According to PBEsol, cubic RhCu7 (space group Fm-3m) (+1% (001) biaxial strain) has a density of states within about 0.2 eV of the Fermi level of 0.455 states/eV per atom, an energy relative to the unstrained cell of 0.896 meV/atom and a mean in-plane stress, positive in tension of 1.331 GPa.
According to HSE06, monoclinic PdCo2Pt5Ni2 (space group P2/m) (uniaxially strained by -1% along [100]) has a density of states within about 0.2 eV of the Fermi level of 0.277 states/eV per atom, a spin polarisation near the Fermi level of -3.44 %, a largest spin moment on one atom of 2.461 μB, an energy relative to the unstrained cell of 1.059 meV/atom and a uniaxial stress, positive in tension of -1.875 GPa.
At the PBEsol+SOC level, Re5Ga (space group Cmmm) shows a density of states within about 0.2 eV of the Fermi level of 0.946 states/eV per atom.
According to PBEsol, tetragonal MgGa2Te4 (space group I422) (under an applied pressure of 6 GPa) has a density of states within about 0.2 eV of the Fermi level of 0.108 states/eV per atom.
At the PBEsol level, TiWMoCo5 (space group Amm2) shows a density of states within about 0.2 eV of the Fermi level of 1.047 states/eV per atom, a spin polarisation near the Fermi level of 9.24 %, a shear modulus (Hill average) of 78.73 GPa, a Young's modulus (Hill average) of 214.3 GPa, a largest spin moment on one atom of 0.348 μB and a Poisson's ratio (Hill average) of 0.361.
According to r²SCAN, tetragonal MgZrZn (space group P4/nmm) has a density of states within about 0.2 eV of the Fermi level of 0.520 states/eV per atom.
At the LAK level, delta-AuSn (under biaxial strain of +2% in the (0001) plane, other dimensions fixed) shows a density of states within about 0.2 eV of the Fermi level of 0.343 states/eV per atom, a mean Fermi velocity of 11.59 10⁵ m/s, an energy relative to the unstrained cell of 6.934 meV/atom and a mean in-plane stress, positive in tension of 2.048 GPa.
According to rVV10, orthorhombic TiBrI2 (space group Ama2) (remark: doubtful: the k-mesh, or the interpolation on it, may be too coarse) has a density of states within about 0.2 eV of the Fermi level of 0.962 states/eV per atom, a spin polarisation near the Fermi level of 52.10 % and a largest spin moment on one atom of 0.150 μB.
According to LDA, AgNi (space group P4/mmm) has a density of states within about 0.2 eV of the Fermi level of 1.499 states/eV per atom, a mean Fermi velocity of 2.399 10⁵ m/s, a spin polarisation near the Fermi level of -56.37 % and a largest spin moment on one atom of 0.292 μB.
At the HSE06 level, Ta2W2Co (space group I4/mmm) (on the lattice of Ta2W2Ru) shows a density of states within about 0.2 eV of the Fermi level of 0.350 states/eV per atom, a spin polarisation near the Fermi level of 44.97 % and a largest spin moment on one atom of 1.946 μB.
According to EV93, orthorhombic MnPt2Al (space group Cmmm) (remark: not the ground state) has a density of states within about 0.2 eV of the Fermi level of 0.330 states/eV per atom, a mean Fermi velocity of 5.648 10⁵ m/s, a spin polarisation near the Fermi level of 1.33 % and a largest spin moment on one atom of 3.776 μB.
At the PBEsol level, RuRh (space group P-3m1) (+1% uniaxial strain along [11-20]) shows a density of states within about 0.2 eV of the Fermi level of 1.169 states/eV per atom, an energy relative to the unstrained cell of 1.759 meV/atom and a uniaxial stress, positive in tension of 4.368 GPa.
At the PBEsol level, trigonal Pb5C3Ge2 (space group P3m1) shows a density of states within about 0.2 eV of the Fermi level of 0.308 states/eV per atom.
At the r²SCAN level, tetragonal MgHfPtZn (space group P4_2/mmc) (+2.4% (001) biaxial strain) shows a density of states within about 0.2 eV of the Fermi level of 0.407 states/eV per atom, an energy relative to the unstrained cell of 6.602 meV/atom and a mean in-plane stress, positive in tension of 2.072 GPa.
At the PBEsol level, orthorhombic Fe7Ni (space group Cmmm) shows a density of states within about 0.2 eV of the Fermi level of 1.010 states/eV per atom, a spin polarisation near the Fermi level of 19.43 % and a largest spin moment on one atom of 2.345 μB.
At the MS1 level, Y3Ni2Ag3 (space group P-62m) (+2% biaxial strain in the (0001) plane) (remark: doubtful: the average over energy may be far from the value at the Fermi level itself, and can even change the other way) shows a density of states within about 0.2 eV of the Fermi level of 0.724 states/eV per atom.
At the WC level, tetragonal VCu8 (space group I4/mmm) (same cell size and shape as VRh8) shows a density of states within about 0.2 eV of the Fermi level of 0.788 states/eV per atom, a spin polarisation near the Fermi level of 38.99 % and a largest spin moment on one atom of 2.112 μB.
At the HLE17 level, rhombohedral FeCuAs2O6 (space group R3) (remark: doubtful) shows a density of states within about 0.2 eV of the Fermi level of 0.183 states/eV per atom, a spin polarisation near the Fermi level of 99.93 % and a largest spin moment on one atom of 3.463 μB.
According to v2-sregTM, monoclinic In2AlP3 (space group C2/m) (remark: doubtful) has a density of states within about 0.2 eV of the Fermi level of 0.307 states/eV per atom.
According to HSE06, tetragonal TiNi6Ga (space group P4/mmm) has a density of states within about 0.2 eV of the Fermi level of 0.480 states/eV per atom.
At the r²SCAN level, hexagonal Ti3Pd2PtIn3 (space group P-62m) (uniaxially strained by +3.6% along [0001]) shows a density of states within about 0.2 eV of the Fermi level of 0.454 states/eV per atom, a spin polarisation near the Fermi level of 27.20 %, a largest spin moment on one atom of 0.482 μB and a uniaxial stress, positive in tension of 2.718 GPa.
According to PBEsol, monoclinic Ru6AgCu (space group C2/m) has a density of states within about 0.2 eV of the Fermi level of 1.308 states/eV per atom.
At the HSE06 level, rhombohedral InSbTe2 (space group R3m) shows a density of states within about 0.2 eV of the Fermi level of 0.035 states/eV per atom.
At the PBEsol level, orthorhombic Sc3Cu (space group Cmcm) shows a density of states within about 0.2 eV of the Fermi level of 1.434 states/eV per atom.